Computed values

When the (10-10) inversion domain boundary with the IDB* structure in InAs [P63mc] is calculated with LDA on r²SCAN geometries (remark: not checked against measurements), the fault energy per unit area is 158 mJ/m².
When the intrinsic stacking fault (ISF) on (111) in C [Fd-3m] (ε∥ = +2% (biaxial, in-plane, tension positive)) is calculated with HSE06 on r²SCAN geometries (remark: not checked against measurements), the fault energy per unit area is 426 mJ/m².
When the (0001) I2 intrinsic stacking fault in InN [P63mc] (at a hole carrier density nh of 2×10^20 cm^-3) is calculated with HSE06 on r²SCAN geometries (remark: not checked against measurements), the fault energy per unit area is 99.8 mJ/m².
We ran HSE06 on r²SCAN geometries on the (0001) intrinsic stacking fault with ...ABABCBCB... stacking in GaAs [P63mc] (remark: not checked against measurements) and found that its fault energy per unit area is -24.8 mJ/m².
We ran LDA on r²SCAN geometries on the (0001) I2 intrinsic stacking fault in Ti [P63/mmc] (remark: not checked against measurements) and found that its fault energy per unit area is 334 mJ/m².
We ran RPBE on r²SCAN geometries on the intrinsic stacking fault (ISF) on (111) in Cu [Fm-3m] (normal strain of −3% across the plane (negative = compressive), σ⊥ held at the resulting value and its work included) (remark: not checked against measurements) and found that its fault energy per unit area is 52.2 mJ/m².
We ran HSE06 on r²SCAN geometries on the coherent twin boundary on (111) in BAs [F-43m] (a rotation twin, with 2×10²⁰ free electrons per cm³) (remark: not checked against measurements; the cell has little or no gap) and found that its fault energy per unit area is 18.7 mJ/m².
We ran r2SCAN on the coherent twin boundary on (111) in Al [Fm-3m] (under 2% tensile biaxial strain in the plane) (remark: not checked against measurements) and found that its fault energy per unit area is 69.8 mJ/m².
When the (110) antiphase boundary in IrAl [Pm-3m] (displacement vector 1/2[1-11], after lateral sliding from the ideal structure, 2% in-plane biaxial compressive strain) is calculated with PBEsol on r²SCAN geometries (remark: the same calculation in r2SCAN missed its lab check), the fault energy per unit area is 467 mJ/m².
When the (111) intrinsic stacking fault in a random fcc Ag0.917Al0.083 alloy (neglecting segregation) is calculated with PBEsol on r²SCAN geometries (remark: the same calculation in r2SCAN missed its lab check), the stacking fault energy (SFE) is 2.6 mJ/m².
We ran RPBE on r²SCAN geometries on the (0001) I2 intrinsic stacking fault in Os [P63/mmc] (3% out-of-plane tensile strain, with work against the resulting constant stress counted in the energy) (remark: not checked against measurements) and found that its fault energy per unit area is 513 mJ/m².
When the intrinsic stacking fault (ISF) on (111) in InP [F-43m] (2% in-plane biaxial compression) is calculated with HSE06 on r²SCAN geometries (remark: not checked against measurements), the fault energy per unit area is 11.4 mJ/m².
We ran PBEsol on r²SCAN geometries on the (0001) I2 intrinsic stacking fault in Ru [P63/mmc] (ε∥ = +2% (biaxial, in-plane, tension positive)) (remark: not checked against measurements) and found that its fault energy per unit area is 720 mJ/m².
We ran HSE06 on r²SCAN geometries on the intrinsic stacking fault on (111) in CdS [F-43m] and found that its fault energy per unit area is -11.3 mJ/m².
We ran LDA on r²SCAN geometries on the I2 stacking fault on (0001) in Zr [P63/mmc] (remark: not checked against measurements) and found that its fault energy per unit area is 180 mJ/m².
When the (111) intrinsic stacking fault in a random fcc Cu0.75Pt0.25 alloy (neglecting segregation) is calculated with PBEsol on r²SCAN geometries (remark: the same calculation in r2SCAN missed its lab check), the stacking fault energy (SFE) is 65.8 mJ/m².
When the embedded four-layer slab with cubic stacking on (0001) in Sc [P63/mmc] (both interfaces combined) is calculated with PBEsol on r²SCAN geometries (remark: not checked against measurements), the fault energy per unit area is 353 mJ/m².
We ran LDA on r²SCAN geometries on the (110) antiphase boundary in SiC [F-43m] (with an in-plane translation away from the ideal structure) (remark: not checked against measurements) and found that its fault energy per unit area is 2073 mJ/m².
When the antiphase boundary on (110) in CuBe [Pm-3m] (with a shift of 1/2[1-11]) is calculated with RPBE on r²SCAN geometries (remark: the same calculation in r2SCAN missed its lab check), the fault energy per unit area is 287 mJ/m².
We ran LDA on r²SCAN geometries on the embedded four-layer slab with hexagonal stacking on (111) in Si [Fd-3m] (both interfaces combined) (remark: not checked against measurements) and found that its fault energy per unit area is 89.1 mJ/m².
When the I2 intrinsic stacking fault on (0001) in a random hcp Ru0.833W0.167 alloy (neglecting segregation) is calculated with RPBE on r²SCAN geometries (remark: the same calculation in r2SCAN missed its lab check), the stacking fault energy (SFE) is 453 mJ/m².
We ran r2SCAN on the (110) antiphase boundary in CdTe [F-43m] (after in-plane rigid-body translation from the ideal structure, hole concentration 2×10²⁰ cm⁻³) (remark: not checked against measurements) and found that its fault energy per unit area is 929 mJ/m².
We ran PBEsol on r²SCAN geometries on the embedded four-layer slab with cubic stacking on (0001) in AlN [P63mc] (both interfaces combined) (remark: not checked against measurements) and found that its fault energy per unit area is 392 mJ/m².
When the intrinsic stacking fault (ISF) on (111) in InSb [F-43m] (ε∥ = +2% (biaxial, in-plane, tension positive)) is calculated with PBEsol on r²SCAN geometries (remark: not checked against measurements), the fault energy per unit area is 41.6 mJ/m².